First-principles data

monoclinic Ga$_3$Al$_3$P$_5$Sb [#8], Mg$_{\mathrm{Al}}$ (site 1 of 3), site fraction 1/9; DFT-LDA (remark: doubtful: it includes the strain energy of another functional's geometry); ΔE$_{sub}$ 0.59 eV
Hf3ZrS7Se [P3m1], Sn substituting for Hf (site 2 of 3), 1 in 12; r2SCAN+rVV10+SOC (remark: doubtful: it includes the strain energy of another functional's geometry); ΔE$_{sub}$ 4.13 eV
IrPt8 [I4/mmm], (110) surface, 11.7 Å film; HISS; work function φ 5.83 eV
Pt3Pd7 [C2/m]; GGA-PBEsol; bulk modulus B$_0$ 231 GPa
monoclinic MgCdZn$_4$O$_6$ [#6], neutral V$_{\mathrm{O}}$ (site 4 of 6), 24-atom supercell, elemental reference states; GGA-PBEsol; formation energy 2.53 eV
monoclinic In$_5$Ga$_3$Te$_4$Se$_4$ [#8], neutral V$_{\mathrm{Se}}$ (site 1 of 4), simulation box of 48 atoms; optB88-vdW; theoretical largest energy gap near the Fermi level 0.369 eV; theoretical gap between the highest occupied and lowest unoccupied levels 0.369 eV
rhombohedral Cs$_2$K$_2$ZnSb$_2$ [#166], Te$_{\mathrm{Sb}}$, site fraction 1/8; GGA-PBEsol; ΔE$_{sub}$ -0.22 eV
tetragonal Au$_4$Cu$_4$Sn (0 0 1) surface [#87], slab thickness = 8.7 Å; GGA-PBEsol; average nearest-neighbor distance 2.575 Å; film thickness (nucleus to nucleus) 6.620 Å; shortest interatomic distance 2.473 Å
monoclinic CoPt$_2$Al$_4$ [#12]; GGA-PBEsol; atomic volume 14.5 Å³/atom
tetragonal Ca$_6$ZnGa (1 0 0) surface [#139], slab thickness = 13.1 Å; DFT-LDA; work function φ 2.88 eV
Ga5Al2N7 [Imm2]; HISS; theoretical largest energy gap near the Fermi level 4.492 eV; theoretical gap between the highest occupied and lowest unoccupied levels 4.492 eV
Ti4WCo3 [P4/mmm], (110) surface, 8.5 Å film; GGA-PBEsol; work function φ 4.35 eV